First-principles data

Formula; Space group; Theory; Result
Zn2OS; I-42d; DFT-r2SCAN; bulk modulus K 108 GPa
orthorhombic Y3CBi(1 1 0); Cmmm, #65; the study of adsorption in BEEF-vdW (on RPBE's structures); BEEF-vdW ensemble uncertainty in the O adsorption energy 0.46 eV
Fe5Co3; Im-3m; DFT-r2SCAN; "hyperbolic window width ΔE 0.00 eV; C* value in CIELAB colour space 3; CIE L* 77; a* (CIE 1976 L*a*b*) 2; colour coordinate b* -2; smallest eigenvalue of the plasma frequency tensor 6.08 eV"
tetragonal BaMn2P2; I4/mmm, #139; DFT-HSE06; theoretical electronic band gap 1.03 eV
orthorhombic BaIrGa3; Imma, #74; DFT-r2SCAN; bulk modulus K 85 GPa
tetragonal Al2SnTe(1 0 1); I-42d, #122; r2SCAN+rVV10; E_surf 0.71 J/m2
CsMgI3; P63/mmc; r2SCAN+rVV10; "mass density 4.45 g/cm³; energy above the convex hull of competing phases -16 meV atom⁻¹; atomization energy per atom 2.85 eV/atom"
Sr2CaLa2Zr3O12; P1; DFT-r2SCAN; "mass density 5.59 g/cm³; energy above the convex hull of competing phases 24 meV atom⁻¹; atomization energy per atom 6.82 eV/atom"
triclinic Li4Mn3Ti2O10; P-1, #2; r2SCAN+U; bulk modulus K 100 GPa
Nb3AlC2; P63/mmc; DFT-r2SCAN; "intraband plasma energy at the r2SCAN level 2.37 eV; r2SCAN resistivity of a square wire of width 8 nm at 300 K 83.8 uOhm cm; electrical resistivity due to phonon scattering at 77 K, calculated with Ziman's formula and the r2SCAN functional 5.21 uOhm cm; r2SCAN Drude scattering time τ at 300 K 14.9 fs; phonon-limited temperature coefficient of resistivity α (r2SCAN, 300 K) 0.457 % per K; ratio of the largest to the smallest principal resistivity calculated with r2SCAN 1.62"
tetragonal AZTS (Ag2ZnSnS4); I-42m, #121; r2SCAN, on the structure from HSEsol, of the electrons alone, at long wavelengths; "r2SCAN refractive index 2.606; Δn (r2SCAN) 0.068"
rhombohedral HgIn4P4S; R3m, #160; DD-r2SCANH with spin-orbit coupling; theoretical electronic band gap 1.19 eV
Sc2Mo; P4/nmm; r2SCAN+rVV10; theoretical electronic band gap 0.00 eV
Zr2InC MAX phase(10-10); -; DFT-r2SCAN; E_surf 1.76 J/m2
tetragonal ZrTi2Sb; P4_2/mmc, #131; r2SCAN, from the Fermi surface; ⟨ħω_p⟩ 3.11 eV
rhombohedral Ir7Pt; R-3m, #166; r2SCAN+rVV10; "intermediate-to-maximum principal plasma frequency ratio 1; flat-surface absorptance averaged over the solar spectrum 19 %; T_vis (daylight, 10 nm thick film) 10 %; quasi-static Q_LSPR (−ε1/ε2) at 633 nm 0.70; reflectivity at 633 nm 75 %; difference in reflectivity between polarization directions at a wavelength of 633 nm 1 points"